Simulation summary

(14-50) W6Mo surface in R-3, #148 by DFT (r2SCAN) → electron work function 4.78 eV
Cd2SnS4 in I-42m, #121 by DFT (r2SCAN) → density 4.17 g/cm3, energy relative to competing phases 33 meV per atom, atomization energy per atom 3.10 eV per atom
(1 0 2) CuHgSe2 surface in I-42d, #122 by r2SCAN+rVV10 → surface energy per unit area 0.47 J m⁻²
CuZn2AlSe4 in I-42m, #121, N_i by the study of a defect (r2SCAN, against HSE06's band edges) → defect formation energy for a midgap Fermi level, minimized over the allowed atomic chemical potentials 3.84 eV, midgap interstitial formation energy E_form relative to the elemental phase 2.81 eV
Zr2Si3 in Fmmm by DFT (r2SCAN) → shear modulus G 99 GPa, Young's modulus (Y) 238 GPa
SrPd2Zn2 in I4/mmm, #139 by DFT (r2SCAN) → enthalpy of formation -0.56 eV per atom
Al2AsP in P-4m2 by DFT (r2SCAN) → ion-clamped dielectric constant (r²SCAN) 7.75
SrCa3Si4 in Pmm2, (001) surface by RPBE → ΔE_H (RPBE) -0.233 eV, E_ads of CO (RPBE) -0.63 eV, H adsorption energy minus CO adsorption energy (RPBE) 0.40 eV
moganite (SiO2), Bi_Si by the study of a defect (r2SCAN, along one configuration coordinate) → defect luminescence FWHM at 300 K 0.76 eV, HR factor of the defect 12.9
(0 0 1) NaSmO2 surface in I41/amd, #141 by DFT (r2SCAN) → surface energy per unit area 0.77 J m⁻²
Ag2GaAlSe4 in I-4, #82 by DFT (r2SCAN) → K0 58 GPa
MgNiO2 in R-3m, #166 by r2SCAN+U → max. atomic moment 1.69 μB, spontaneous magnetization 0.00 T, energy advantage of parallel spin alignment over the best alternative arrangement -3 meV per magnetic atom
MgAl2GeN4 in I-42m by hybrid DFT (HSE06) → calculated smallest valence-to-conduction band separation at the same k-point 4.73 eV, density 3.90 g/cm3, energy relative to competing phases 41 meV per atom
CaLaMgTaO6 in Pc by r2SCAN+rVV10 → enthalpy of formation -3.46 eV per atom
(1 0 0) Mo5Mn6Si8 surface in Pnma, #62 by RPBE → E_ads of CO (RPBE) -1.44 eV
purple plague (AuAl2) in Fm-3m by DFT (r2SCAN) → density 7.68 g/cm3, energy relative to competing phases -183 meV per atom, atomization energy per atom 4.02 eV per atom, DOS(EF) 0.29 per eV per atom [measured: density = 7.5 g/cm³ (C1)]